Computed values

Si2C3 (Imm2), at 2 GPa by rev-vdW-DF2 => near-Fermi-level density of states (DOS, window half-width ≈ 0.2 eV) 0.168 states/eV per atom
MnFe4PdCo2 intermetallic (Pmmm) by PBEsol => near-Fermi-level density of states (DOS, window half-width ≈ 0.2 eV) 1.016 states/eV per atom, spin polarisation near the Fermi level -26.35 %, largest on-site spin moment 2.673 μ_B
Rh2VAl intermetallic (Fm-3m) by vdW-DF-cx => near-Fermi-level density of states (DOS, window half-width ≈ 0.2 eV) 1.340 states/eV per atom, mean Fermi speed 1.815 10⁵ m/s, spin polarisation near the Fermi level 61.47 %, largest on-site spin moment 1.129 μ_B
Mg4PdCu2 intermetallic (R-3m) by r2SCAN+SOC => near-Fermi-level density of states (DOS, window half-width ≈ 0.2 eV) 0.346 states/eV per atom
titanium ruthenium aluminum carbide Ti4RuAlC2 (P-6m2), on the lattice of Zr4RuAlC2 by LDA => near-Fermi-level density of states (DOS, window half-width ≈ 0.2 eV) 0.729 states/eV per atom
Y2Pt2In intermetallic (P4/mbm), +3% biaxial strain in the (001) plane by HSE12s+SOC (remark: doubtful) => near-Fermi-level density of states (DOS, window half-width ≈ 0.2 eV) 0.422 states/eV per atom
Ba2Pt2Au2BiAsSn2 (Pm) by r2SCAN (remark: doubtful) => near-Fermi-level density of states (DOS, window half-width ≈ 0.2 eV) 0.313 states/eV per atom
tantalum cobalt boride Ta2CoB2 (Immm), on the lattice of Mo2CoB2 by LDA => near-Fermi-level density of states (DOS, window half-width ≈ 0.2 eV) 0.531 states/eV per atom
Ti2RuNi2Ag5 intermetallic (P4/mmm) by HSE06 => near-Fermi-level density of states (DOS, window half-width ≈ 0.2 eV) 0.447 states/eV per atom, spin polarisation near the Fermi level 0.04 %, largest on-site spin moment 2.090 μ_B
Hf2Ir2Co2InGa (P-4m2), -1% biaxial strain in the (001) plane by OFR2 => near-Fermi-level density of states (DOS, window half-width ≈ 0.2 eV) 0.634 states/eV per atom
Nb6GaSn intermetallic (Pm-3) by AM05 => near-Fermi-level density of states (DOS, window half-width ≈ 0.2 eV) 1.554 states/eV per atom
Co3Mn2Al2Ni (P-4m2) by r2SCAN => near-Fermi-level density of states (DOS, window half-width ≈ 0.2 eV) 0.343 states/eV per atom, spin polarisation near the Fermi level 79.33 %, largest on-site spin moment 3.006 μ_B